Computed values

amorphous SiO2 with 4.1 Si-CH3 groups/nm², C atom (in C5H8O2; bonded to O and 3 C; C-O 1.42 Å, C-C 1.49 to 1.52 Å) of reacted acetylacetone (enol) (turned into C6H11O2 (with CH3 from the slab, on Si)), 0.69 nm⁻² coverage
functional: PBEsol ΔSCF on r2SCAN+rVV10 geometries
remark: its lab check passed, but had no case like this; one small patch, and a learned potential made the glass; other products may be lower
binding energy Eb of the carbon 1s level with respect to the vacuum level of the surface without adsorbates (calibrated to one measured line): 291.41 eV

adsorbate-free Ru (0001) facet, C atom (in C14H16Ru; bonded to 2 C and Ru, and to 2 Ru of the surface) of reacted Ru(EtCp)2 (split into C14H16Ru (on Ru) and 2 × H (on Ru)), 0.99 nm⁻² coverage
functional: RPBE ΔSCF on r2SCAN+rVV10 geometries
remark: its lab check passed, but had no case like this; other products may be lower
C 1s XPS peak position on a Fermi-referenced binding-energy scale calibrated with one measured line: 284.32 eV

adsorbate-free Mo (110) facet, C atom (bonded to 2 H and C, and to 3 Mo of the surface) of intact adsorbed (2,4-dimethylpentadienyl)(ethylcyclopentadienyl)ruthenium, 0.89 nm⁻² coverage
functional: PBEsol ΔSCF on r2SCAN+rVV10 geometries
remark: its lab check passed, but had no case like this; partly dissociated, with a bond stretched by over 18%
C 1s XPS peak position on a Fermi-referenced binding-energy scale calibrated with one measured line: 284.51 eV

non-crystalline Al2O3 carrying 7.2 OH per nm² of surface, C atom (bonded to 3 H and C) of intact adsorbed EtSH, 0.90 nm⁻² coverage
functional: r2SCAN ΔSCF on r2SCAN+rVV10 geometries
remark: its lab check passed, but had no case like this; one small patch, and a learned potential made the glass; the surface is metastable, as it has a lower form
binding energy Eb of the carbon 1s level with respect to the vacuum level of the surface without adsorbates (calibrated to one measured line): 290.25 eV